crystal; system; method; remark; result
on Mo(110), the step Mo(cyclo-CCHCHCHCHCH)(a) → Mo(a) + cyclo-CCHCHCHCHCH(a); -; harmonic transition-state theory on r2SCAN+rVV10//rev-vdW-DF2; the same calculation in rev-vdW-DF2 missed its lab check on barriers; "log10 of the forward rate constant in s⁻¹ (200 °C) 6.1; log10 of the forward rate constant in s⁻¹ (300 °C) 7.3; log10 of the forward rate constant in s⁻¹ (400 °C) 8.2; log10 of the backward rate constant in s⁻¹ (300 °C, per site at unit coverages) 11.9"
loss of one H atom from adsorbed N2H4 to the Rh(111) surface, leaving NH2NH* and H*, at a NH precoverage of 7.9 per nm²; slab area 1.01 × 10⁻¹⁴ cm² per cell; harmonic transition-state theory on r2SCAN+rVV10//rev-vdW-DF2; "the same calculation in rev-vdW-DF2 missed its lab check on clean surfaces' barriers; the layer rearranges into a higher form than its reference, and a lower one may exist; the slab's lower magnetic state isn't used"; "log10 of the forward rate constant in s⁻¹ (200 °C) 1.9; log10 of the forward rate constant in s⁻¹ (300 °C) 3.9; log10 of the forward rate constant in s⁻¹ (400 °C) 5.3; log10 of the backward rate constant in s⁻¹ (300 °C, per site at unit coverages) 8.8; log10 of the reaction probability per collision from the gas (300 °C, if the layer doesn't block it) -6.8"
bond scission of adsorbed CHCHC(C)O that gives CCHC(C)O* and H* on ruthenium (10-15); -; harmonic transition-state theory on optB88-vdW//rev-vdW-DF2; the same calculation in rev-vdW-DF2 missed its lab check on barriers; "log10 of the forward rate constant in s⁻¹ (200 °C) 10.7; log10 of the forward rate constant in s⁻¹ (300 °C) 11.2; log10 of the forward rate constant in s⁻¹ (400 °C) 11.6; log10 of the backward rate constant in s⁻¹ (300 °C, per site at unit coverages) 7.4"
bond scission of adsorbed CCHCH2CCCH2CH2CO that gives CCHCHCCCH2CH2CO* and H* on iridium (211); -; harmonic transition-state theory on optB88-vdW//rev-vdW-DF2; the same calculation in rev-vdW-DF2 missed its lab check on barriers; "log10 of the forward rate constant in s⁻¹ (200 °C) 5.9; log10 of the forward rate constant in s⁻¹ (300 °C) 7.1; log10 of the forward rate constant in s⁻¹ (400 °C) 8.0; log10 of the backward rate constant in s⁻¹ (300 °C, per site at unit coverages) 0.3"